Simulation summary

r2SCAN+rVV10 gives Tl₂Rh₂USe₆ (space group C2/m) a mean net atomic charge of Tl from Bader analysis of 0.54 e, a mean net atomic charge of Rh from Bader analysis of 0.31 e, a mean net atomic charge of U from Bader analysis of 1.91 e and a mean net atomic charge of Se from Bader analysis of -0.60 e. DFT-r2SCAN gives PbS₃O₁₀ (space group Pbcn) an elastic constant C11 of 59.3 GPa, an elastic constant C12 of 19.6 GPa, an elastic constant C13 of 13.3 GPa, an elastic constant C22 of 36.8 GPa, an elastic constant C23 of 20.7 GPa and an elastic constant C33 of 53.9 GPa. r2SCAN+rVV10 gives MgInAlSe₄ (space group I4̄) a hydrostatic pressure coefficient of the energy gap of 96.8 meV/GPa, a computed ∂Eg/∂(ln V) of -3.46 eV, a computed slope of the minimum direct gap vs. ln(V/V0) of -2.21 eV and a bulk modulus under hydrostatic loading of 35.7 GPa. DFT-r2SCAN predicts that potassium dawsonite (KAl(CO₃)(OH)₂) has a 2p orbital population per C atom (occupied states) of 1.4, a centroid of the occupied C 2p PDOS (E_VBM = 0) of -5.71 eV, a 2p orbital population per O atom (occupied states) of 5.0 and a centroid of the occupied O 2p PDOS (E_VBM = 0) of -2.89 eV. DFT-r2SCAN predicts that Y₃PdPt₂In₂Sn (space group Amm2) has an E_f of -1.1 eV/atom. DFT-r2SCAN predicts that Ca₂ZrNbN₄ (space group P2/m) has an avg. Bader vol. (Ca) of 11.4 Å^3, an avg. Bader vol. (Zr) of 10.9 Å^3, an avg. Bader vol. (Nb) of 10.9 Å^3 and an avg. Bader vol. (N) of 14.1 Å^3. DFT-r2SCAN gives NaScB2O5 (space group P21/c) an elastic constant C46 of 11.3 GPa. DFT-r2SCAN predicts that Rh7Pt5 (space group C2/m) has an elastic constant C44 of 154 GPa, an elastic constant C55 of 139 GPa, an elastic constant C66 of 150 GPa, an elastic constant C15 of 1.2 GPa, an elastic constant C25 of -2.8 GPa and an elastic constant C35 of 2.0 GPa.